Calculated properties

At the SOGGA level, ScNiCr2O6 in R3 shows a net moment of 0.30 μB per atom.

According to HSE06, rock-salt LuBi in Fm-3m (remark: doubtful: it includes the strain energy of another functional's geometry) has an energy of formation of -0.95 eV per atom.

According to PET-OMAD-S (machine-learned potential), Nb3WO6 in R3, no. 146 (remark: without LO-TO splitting) has a top optical phonon of 648 cm⁻¹.

At the PET-OMat-S (machine-learned potential) level, Zr10MnW in P-1 shows a lowest optical phonon at the zone centre (negative if imaginary) of 52.35 cm⁻¹.

At the PBEsol+DMFT level, Ti2BiSb3 in Fmm2, no. 42 (biaxial ε∥ = -0.5%, (001) plane) shows a largest lasting moment of a d shell in the paramagnet of 0.084 μB, a largest instantaneous moment of a d shell of 1.651 μB and a mass enhancement of the quasiparticles of 1.144.

At the SevenNet-0 (machine-learned potential) level, BaSrGa4 in P2/m, no. 10 shows an energy of formation of -0.50 eV per atom.

At the LAK level, Zn2CdTe3 in Cmc2_1, no. 36 shows a calculated band gap of 1.79 eV.

According to PBEsol, 3R-silver gallium oxide ([0001] axis strained uniaxially by -0.8%) has an energy relative to the unstrained cell of 1.061 meV/atom and a uniaxial stress, positive in tension of -3.228 GPa.

According to LDA, La2YBiTe2 in Imm2, no. 44 ([001] axis strained uniaxially by +2.4%) has a density of states within about 0.2 eV of the Fermi level of 0.518 states/eV per atom.

At the TM level, Ag10AlCd in C2/m, no. 12 shows a density of states within about 0.4 eV of the Fermi level of 0.285 states/eV per atom.

According to HSE06, ZnSb2 in P-3m1, no. 164 (lattice fixed to that of CdSb2) has a density of states within about 0.2 eV of the Fermi level of 0.346 states/eV per atom and a mean Fermi velocity of 9.398 10⁵ m/s.

At the HSE06+BSE level, Si3GeC4 in Amm2, no. 38 (pressure: 6 GPa) shows a refractive index at 589 nm with excitons of 2.708.

At the LDA level, HfTaS2Se2 in C2/m (-1.5% biaxial strain in the (100) plane) shows a density of states within about 0.2 eV of the Fermi level of 0.344 states/eV per atom.

According to LDA, Hf2Pb2C in R-3m, no. 166 has a volume of 19.9 Å³ per atom.

At the HSE12s level, TiNbRu2Co2 in Imm2, no. 44 (biaxial ε∥ = +1.5%, (010) plane) shows a volume of 13.7 Å³ per atom.

At the PBEsol level, ZrLiGe in I4/mmm, no. 139 shows an energy of formation of -0.64 eV per atom.

At the PBEsol level, RbCdBiBr6 in P312, no. 149 (remark: doubtful: two programs disagree under PBEsol) shows a mean electron mass of 0.68 electron masses.

According to SCAN, CaNi2As2 in P4/nmm, no. 129 (biaxial ε∥ = -4.5%, (001) plane) (remark: doubtful: the k-mesh, or the interpolation on it, may be too coarse) has a density of states within about 0.2 eV of the Fermi level of 0.540 states/eV per atom.

According to WC, TiCo in Pm-3m, no. 221 (remark: doubtful: the cell isn't fully relaxed) has a volume of 12.7 Å³ per atom.

According to PET-OMat-S (machine-learned potential), K2HfHF5 in Amm2 (at 16 GPa) has a volume of 11.4 Å³ per atom.

According to HSEsol, C28F14O6 in P2_1/c, no. 14 has a calculated smallest direct gap of 1.644 eV.

According to vdW-DF-C09, Li2TiBr6 in P-31m has a calculated band gap of 1.31 eV.

At the r²SCANh level, PbNb6O16 in Amm2, no. 38 shows a volume of 12.9 Å³ per atom.

At the PBEsol level, PdCuO2 in R-3m, no. 166 shows a calculated band gap of 0.00 eV.

At the r2SCAN level, K2TaAlO6 in P4/mmm, no. 123 (P4/mmm site ordering, fraction of unlike pairs = 67%) shows a volume of 12.0 Å³ per atom.

At the PET-OMat-S (machine-learned potential) level, NbWCo3 in Cc shows a bulk modulus of 229 GPa.

At the r²SCAN+D3(BJ) level, LiSc2NbO6 in P21/c shows a calculated smallest direct gap of 3.986 eV.

At the PBEsol+SOC level, WNi7 in Fm-3m shows a net moment of 0.07 μB per atom.

At the vdW-DF-cx level, rhombohedral double perovskite Ba2BiTaO6 shows an onset of strong absorption (10 per μm) of 3.194 eV, a reflectance at 589 nm of 19.41 %, a refractive index at 589 nm of 2.575, an extinction coefficient at 589 nm of 0.000, a refractive index at 193 nm of 1.779 and an extinction coefficient at 193 nm of 1.327.

According to PBEsol, Sc6PtSe2 in P-62m, no. 189 has a volume of 19.5 Å³ per atom.

At the PBEsol+DMFT level, YVS4 in I4_1/a, no. 88 shows a calculated band gap of 0.53 eV.

At the PET-OMat-S (machine-learned potential) level, MgNiO2 in Pmmm shows a volume of 9.5 Å³ per atom.